Task: estimate the r²SCAN+rVV10 result for MnTh2Se5 [C2/c].
Answer: Mn–Se nearest-neighbor distance 2.65 Å and Th–Se nearest-neighbor distance 2.89 Å

Task: estimate the r²SCAN+rVV10 result for Sr₂InNpS₆ [P2₁/c].
Answer: ⟨V_Bader⟩(Sr) 18.8 Å³, ⟨V_Bader⟩(In) 14.9 Å³, ⟨V_Bader⟩(Np) 17.8 Å³ and ⟨V_Bader⟩(S) 29.0 Å³

Q: What does r²SCAN give for Y₃SnCN [P3̄m1]?
A: The 4d orbital population per Y atom (occupied states) is 1.8, the band center ε_4d − E_F of occupied Y states is -2.23 eV, the 5s orbital population per Sn atom (occupied states) is 1.5, the band center ε_5s − E_F of occupied Sn states is -6.91 eV, the 5p orbital population per Sn atom (occupied states) is 2.8 and the band center ε_5p − E_F of occupied Sn states is -1.89 eV.

Task: estimate the r²SCAN result for gamma-Ga [Cmcm].
Answer: ε_1 at 633 nm -47 and absorptive part ε_2 of the complex permittivity for 633 nm light 36

Task: estimate the r²SCAN result for MnPd₃Zn₂ [Cmmm].
Answer: E_f -0.57 eV atom⁻¹

Task: estimate the r²SCAN result for Nb8Ge [Fmmm].
Answer: resistivity–mean free path product along the worst axis 19.6 ×10⁻¹⁶ Ω m²

Q: What does r²SCAN give for Na₃Mn₃CrSe₈ [R3̄m]?
A: The V_zz(Na) is -0.49 ×10²¹ V/m², the Na-site field-gradient asymmetry parameter is 0.10, the magnitude of the Na quadrupole coupling constant is 1.22 MHz, the max. NQR freq. (Na) is 0.612 MHz, the V_zz(Mn) is 0.52 ×10²¹ V/m² and the Mn-site field-gradient asymmetry parameter is 0.25.

Task: estimate the r²SCAN result for PdPt₄Au₄ [I4/mmm].
Answer: interband contribution to ε_2 at 0.5 eV 76, interband contribution to ε_2 at 0.75 eV 53, interband contribution to ε_2 at 1 eV 41, interband contribution to ε_2 at 1.25 eV 32, interband contribution to ε_2 at 1.5 eV 26 and interband contribution to ε_2 at 2 eV 17